Simulation summary

crystal; system; theory; remark; harmonic freq. (intensity-weighted avg.) [cm^-1]
α-cristobalite SiO2(101) surface with 4.9 single silanol groups per nm²; band of the umbrella of CH3 bonded to O (3 modes per cell) at the reacting site before the step O-Hf(OMe)3* + H2O → O-Hf(OH)(OMe)2* + MeOH (earlier: Hf(OMe)4 monomer binds at O-H and loses OMe as MeOH), 1.6 nm² cell; DFT (PBEsol); such values missed their lab check in r2SCAN+rVV10; 1406